DFT results

According to DFT (PBEsol), Ni substituting for Se (3-fold site) in Bi2Se3O10 (space group C2/c) (1 in 6) has a theoretical largest gap near E_F of 1.662 eV and a theoretical energy separation between the highest filled and lowest empty states of 0.082 eV. According to BLYP+D3, Sr₂TlSbO₆ (space group No. 148) has a theoretical largest gap near E_F of 1.090 eV and a theoretical energy separation between the highest filled and lowest empty states of 1.090 eV. According to DD-RSH-CAM, Sr substituting for Na in Na2UO4 (space group Pbam) (1 in 8) (remark: doubtful: the cells may be in different spin or electronic states, so their differences needn't come from the stated change) has a theoretical largest gap near E_F of 3.292 eV, a theoretical energy separation between the highest filled and lowest empty states of 0.000 eV and a maximum site-projected spin moment of 0.297 μ_B. At the HISS level, a neutral O vacancy (6-fold site) in Na2TlFeO4 (space group P2/m) (32-atom cell) shows a theoretical largest gap near E_F of 3.044 eV, a theoretical energy separation between the highest filled and lowest empty states of 3.044 eV, a total magnetic moment per cell of 0.000 μ_B and a maximum site-projected spin moment of 4.201 μ_B. At the HSEsol level, a neutral gallium-on-indium antisite (GaIn) (site 1 of 3) in In₅Ga₂As₇ (space group No. 119) (simulation box of 28 atoms) shows a theoretical largest gap near E_F of 0.345 eV and a theoretical energy separation between the highest filled and lowest empty states of 0.345 eV. At the hybrid DFT (HSE06) level, the neutral aluminum vacancy (VAl) (4-fold site) in Mg₂Al₃GaO₈ (space group No. 8) (simulation box of 56 atoms) shows a theoretical largest gap near E_F of 4.255 eV, a theoretical energy separation between the highest filled and lowest empty states of 1.414 eV, a total magnetic moment per cell of 3 μ_B and a maximum site-projected spin moment of 0.704 μ_B. According to HISS+SOC, a zinc atom occupying a sulfur lattice site (ZnS) (3-fold site) in Sb₂AsS₂ (space group No. 12) (x_Zn = 25%) has a theoretical largest gap near E_F of 0.621 eV and a theoretical energy separation between the highest filled and lowest empty states of 0.621 eV. According to EV93, the neutral bismuth vacancy (VBi) (site 3 of 3) in Ba₅Bi₃O (space group No. 69) (simulation box of 36 atoms) has a theoretical largest gap near E_F of 0.393 eV.